Ta₂Mn₂FeAl (#63) was studied in PBEsol, where its energy of formation equals -0.32 eV/atom. Ag2MgZrSeS3 (Pm) was studied in vdW-DF-cx, where its energy of formation equals -1.01 eV/atom. Within HSE06, Sr₂Ir₄CuSb₃ (#115) (remark: doubtful: it includes the strain energy of another functional's geometry) is found to have an energy of formation of -0.54 eV/atom. Within HSE06, CoPd2 (Cmcm) is found to have an energy of formation of -0.36 eV/atom.